According to HSE06, a neutral vacant gallium site in YbGa2Al2 (I4/mmm) (25-atom simulation cell) has a density of electronic states g(E) within roughly 0.4 eV on either side of the Fermi level of 0.235 states/eV per atom.

At the r²SCAN-L level, chromium incorporated on the aluminum sublattice in V2AlC MAX phase (P63/mmc) (x_Cr = 25%) shows a density of electronic states g(E) within roughly 0.4 eV on either side of the Fermi level of 0.582 states/eV per atom.

According to r²SCAN+SOC, a neutral niobium-on-titanium antisite in TiNbAu (P4/nmm) (24-atom simulation cell) has a density of electronic states g(E) within roughly 0.4 eV on either side of the Fermi level of 0.849 states/eV per atom.

According to HSEsol, Y8FeGa2 (C2/m) has a density of electronic states g(E) within roughly 0.4 eV on either side of the Fermi level of 0.652 states/eV per atom.

According to LDA, Ti4ZnGa11 (P4mm) has a density of electronic states g(E) within roughly 0.4 eV on either side of the Fermi level of 0.299 states/eV per atom.

According to r²SCAN+D3(BJ)-ATM, gold incorporated on the ruthenium sublattice in LaRu2Ga2 (I4/mmm) (sublattice concentration 1/10) has a density of electronic states g(E) within roughly 0.4 eV on either side of the Fermi level of 0.554 states/eV per atom.

At the r²SCAN level, Pt3Ag (P-6m2) shows a density of electronic states g(E) within roughly 0.4 eV on either side of the Fermi level of 1.037 states/eV per atom.

According to optB88-vdW, bismuth incorporated on the tin sublattice (4-fold site) in Ca2Rh4Sn3Sb (C222) (sublattice concentration 1/9) has a density of electronic states g(E) within roughly 0.4 eV on either side of the Fermi level of 0.551 states/eV per atom.

According to r²SCAN, tantalum incorporated on the tungsten sublattice (site 2 of 2) in W2Mo7Pt3 (Pm) (sublattice concentration 1/4) has a density of electronic states g(E) within roughly 0.4 eV on either side of the Fermi level of 0.811 states/eV per atom.

At the HSE06 level, padmaite (PdBiSe) shows a density of electronic states g(E) within roughly 0.4 eV on either side of the Fermi level of 0.335 states/eV per atom.

At the rVV10 level, Zn substituting for In in PtInF6 (C2/m) (1 in 4) shows a density of electronic states g(E) within roughly 0.4 eV on either side of the Fermi level of 0.373 states/eV per atom.

At the MS-PBEl level, indium incorporated on the germanium sublattice in ordered W0.6Mo0.4Ge0.4Si1.6 (C2/m) (sublattice concentration 1/6) shows a density of electronic states g(E) within roughly 0.4 eV on either side of the Fermi level of 0.176 states/eV per atom.

At the SOGGA11 level, a neutral Pt vacancy (site 1 of 7) in Pt11In5 (P2/m) (32-atom cell) shows a density of electronic states g(E) within roughly 0.4 eV on either side of the Fermi level of 0.425 states/eV per atom.

According to r²SCAN, Ta substituting for Ti in Ti2C (I41/amd) (1 in 16) has a density of electronic states g(E) within roughly 0.4 eV on either side of the Fermi level of 0.495 states/eV per atom.

At the r²SCAN+SOC level, a neutral Ba vacancy in BaPdP (P213) (24-atom cell) shows a density of electronic states g(E) within roughly 0.4 eV on either side of the Fermi level of 0.423 states/eV per atom.

At the r²SCAN+D3(BJ) level, MgIn2Ga (F222) shows a density of electronic states g(E) within roughly 0.4 eV on either side of the Fermi level of 0.366 states/eV per atom.